Calculated properties

- quadruple perovskite Cu3EuMn4O12, vanadium substituting for Mn, 1-in-8 replacement: PBEsol (remark: not the ground state) ΔE_sub -2.27 eV
- Al2B3N6Sc in Cm, Ge substituting for Al (site 2 of 2), 1-in-6 replacement: GAM (remark: doubtful: it includes the strain energy of another functional's geometry) ΔE_sub 3.04 eV
- chalcopyrite AlCuS2, Fe substituting for Al, 1-in-8 replacement: vdW-DF (remark: doubtful: it includes the strain energy of another functional's geometry) ΔE_sub 2.09 eV
- O11SrTa4 in P6_322, Se substituting for O (site 2 of 3), 1-in-22 replacement: optB86b-vdW (remark: doubtful: it includes the strain energy of another functional's geometry) ΔE_sub 5.27 eV
- HfZrTi4N6 in P3m1, O substituting for N (site 2 of 6), 1 in 24: r2SCAN+D3(BJ) ΔE_sub -1.32 eV
- InN8Sc6Y in C2/m, C substituting for N (next to 4 Sc and 2 Y), 1-in-16 replacement: r²SCAN ΔE_sub 4.09 eV
- FePtTi2 in P4/mmm, Ta substituting for Ti, 1-in-16 replacement: SCAN+rVV10 (remark: doubtful: it includes the strain energy of another functional's geometry) ΔE_sub 0.75 eV
- ordered Cd0.4Zn0.6O in R-3m, In substituting for Cd, 1-in-8 replacement: r²SCAN ΔE_sub -0.15 eV